Simulation summary

Formula, Space group, Case, Method, Remark, Electron work function [eV], experiment
MnP-type PtSi(110) surface, -, 6.1 Å slab, GAM, -, 4.78, PtSi (Pnma): work function = 5.4 eV (300 K)
Hf3P, I-4, "(100) surface, 10.6 Å film", hybrid DFT (HSE06), -, 3.41, -
Ir2Rh, P-3m1, "(0001) surface, 6.6 Å film", DFT (r2SCAN), -, 5.40, -
Ag₃Cu(100) surface, P4/nmm, 8.5 Å slab, DFT (LDA), -, 4.43, -
Nb₅Al₃, -, "thin film exposing the (101) face, thickness ~11 Å, Ta replacing the outermost Nb atoms", SCAN+rVV10, -, 4.46, -
AgZn₄(001) surface, Immm, 13.6 Å slab, DFT (PBEsol), -, 4.19, -
MnIr₄(110) surface, I4/m, 12.7 Å slab, DFT (PBEsol), not the ground state, 5.16, -
In₂SbSe(110) surface, P4/mmm, 11.9 Å slab, r²SCAN+D4+SOC, -, 4.41, -
MgNbCo₂, -, "thin film exposing the (110) face, thickness ~9 Å, Ni replacing the outermost Co atoms", DFT (PBEsol), -, 4.17, -
Ru₂Co₃(100) surface, C2/m, 10.9 Å slab, DFT (LDA), doubtful, 5.07, -
CuZn2Al, I4/mmm, "(100) surface, 7.5 Å film", r²SCAN+D4, -, 4.46, -
Ti₂Pd, -, "thin film exposing the (101) face, thickness ~12 Å, Bi replacing the outermost Ti atoms", WC, -, 4.26, -
Y₂ScGaN₄(010) surface, C2/m, 4.9 Å slab, r²SCAN+D3(BJ), -, 3.57, -
Ba₄Sr₃Ca₂(110) surface, C2/m, 12.5 Å slab, hybrid DFT (HSE06), -, 2.46, -
SnGe3, R-3, "(11-20) surface, 10.3 Å film", DFT (r2SCAN), -, 4.68, -
Ni₅GeAs₂, -, "thin film exposing the (001) face, approximately 11 Å thick, indexed in the ordered unit cell, with Sb on the outermost As sites", hybrid DFT (HSE06), -, 4.84, -
Ba₆Mg₅Ag(100) surface, Cmmm, 9.0 Å slab, AM05, -, 1.25, -
AuGeTe₄, -, "thin film exposing the (100) face, approximately 10 Å thick, indexed in the ordered unit cell, with Se on the outermost Te sites", optB88-vdW, -, 5.59, -
ZrRhAs(101̄0) surface, P6̄2m, 17.2 Å slab, DFT (r2SCAN), doubtful: the cell's symmetry or starting geometry may have kept it from a lower structure, 3.51, -
Zr₃MoRu₂Si₃(010) surface, Amm2, 5.9 Å slab, DFT (r2SCAN), -, 3.93, -
Hf₆CN₅(010) surface, Cmmm, 20.4 Å slab, DFT (PBEsol), -, 2.34, -
YCu₄Zn₂(101) surface, I4/mmm, 3.9 Å slab, hybrid DFT (HSE06), -, 4.34, -
YB₂C₂(101) surface, I4/mcm, 10.6 Å slab, DFT (PBEsol), -, 3.30, -
Ta₈Au(110) surface, I4/mmm, 20.4 Å slab, DFT (r2SCAN), -, 4.82, -
TiNi₅Cu₂(100) surface, I4/mmm, 7.2 Å slab, DFT (PBEsol), -, 4.72, -
Mg₂Co₃Ga, -, "thin film exposing the (101̄0) face, approximately 8 Å thick, indexed in the ordered unit cell, with Fe on the outermost Co sites", DFT (PBEsol), -, 3.90, -
Hf₂Ir(001) surface, I4/mmm, 10.4 Å slab, MVS, -, 4.30, -
Zr₆InC(112̄0) surface, R3̄, 8.5 Å slab, DFT (PBEsol), -, 3.48, -
UBN(100) surface, Cmcm, 5.3 Å slab, r²SCAN+SOC, -, 3.46, -
TiRuIrAl, -, "thin film exposing the (110) face, thickness ~11 Å, In replacing the outermost Al atoms", DFT (r2SCAN), -, 4.41, -
AuCu₂In₄, -, "thin film exposing the (100) face, approximately 11 Å thick, indexed in the ordered unit cell, with Cd on the outermost In sites", DFT (PBEsol), -, 4.06, -
Ag₄Si(001) surface, P4̄2₁c, 8.6 Å slab, DFT (PBEsol), -, 4.30, -